- MgLaPd2 (space group P4/mmm): r²SCAN mass density 7.719 g/cm³, average nearest-neighbor distance 2.901 angstrom, length of lattice vector a 3.449 angstrom, c lattice constant 6.802 angstrom, ⟨d⟩ from the Mg site to its 14 NNs 3.082 angstrom
- PbB2HfS6 (space group R-3): HSE mass density 4.506 g/cm³, average nearest-neighbor distance 2.003 angstrom, length of lattice vector a 6.140 angstrom, c lattice constant 20.31 angstrom, first-shell ⟨d⟩ at the S site 1.813 angstrom
- RbK2TaSe4 (space group I-42m): r²SCAN mass density 3.650 g/cm³, average nearest-neighbor distance 2.752 angstrom, length of lattice vector a 8.285 angstrom, c lattice constant 8.756 angstrom, average distance from K to its 4 nearest neighbors 3.189 angstrom
- In2AgSn2 (space group P-3m1): r²SCAN mass density 7.172 g/cm³, average nearest-neighbor distance 2.923 angstrom, length of lattice vector a 4.456 angstrom, c lattice constant 7.742 angstrom, ⟨d⟩ from the In site to its 8 NNs 3.132 angstrom
- BaCaGa (space group I4mm): r²SCAN mass density 3.792 g/cm³, average nearest-neighbor distance 3.259 angstrom, length of lattice vector a 3.908 angstrom, c lattice constant 14.17 angstrom, ⟨d⟩ from the Ga site to its 12 NNs 3.513 angstrom
- Nb2Mo4RhPt (space group Pmmm): r²SCAN mass density 11.31 g/cm³, average nearest-neighbor distance 2.567 angstrom, length of lattice vector a 5.012 angstrom, b 5.024 angstrom, c lattice constant 5.058 angstrom, ⟨d⟩ from the Rh site to its 12 NNs 2.806 angstrom
- CaLa3Fe4C4 (space group I4mm): r²SCAN mass density 5.987 g/cm³, average nearest-neighbor distance 2.252 angstrom, length of lattice vector a 4.881 angstrom, c lattice constant 16.96 angstrom, average distance from Ca to its 13 nearest neighbors 3.113 angstrom, average distance from La to its 13 nearest neighbors 3.122 angstrom
- Hf2BC (space group Amm2): r²SCAN mass density 12.98 g/cm³, average nearest-neighbor distance 2.134 angstrom, length of lattice vector a 3.086 angstrom, b 3.439 angstrom, c lattice constant 9.155 angstrom, ⟨d⟩ from the Hf site to its 7 NNs 2.511 angstrom